## TiMo (space group Pmmn), (010) surface, 14.1 Å film
r2SCAN results
surface formation energy: 2.7 J/m^2

## YSc2 (space group No. 164)
r2SCAN results
D(E) averaged from about 0.4 eV below to about 0.4 eV above E_F: 1.670 states/eV per atom

## Pd4NiCuSn2 (space group No. 47)
PBEsol+DMFT results
largest paramagnetic-state d-shell local moment at long times: 0.063 μB
largest unscreened (instantaneous) d-shell local moment: 0.978 μB

## In2Al3As4Sb (space group I-4m2), neutral As vacancy (site 1 of 2), 30-atom cell, from the pure elements
r2SCAN+D3(BJ)-ATM results
remark: doubtful: it includes the strain energy of another functional's geometry
energy of formation: 3.6 eV

## Ti3Cu4Si2 (space group No. 189), (10-10) surface plane, 10.5 Å thick film
PBEsol results
calculated band gap: 0.0 eV

## MoAl5 (space group No. 182)
vdW-DF3-opt2 results
D(E) averaged from about 0.4 eV below to about 0.4 eV above E_F: 0.201 states/eV per atom

## Ga4NPAs2 (space group No. 115), neutral arsenic on the phosphorus site (As_P), supercell size: 32 atoms
HSE06 results
calculated maximum gap around the Fermi energy: 0.700 eV
calculated E_gap (HOMO-LUMO): 0.700 eV

## ordered CdS0.5Se0.5 (space group No. 59), (001) surface plane, 7.8 Å thick film
HSE06 results
ionisation energy: 5.5 eV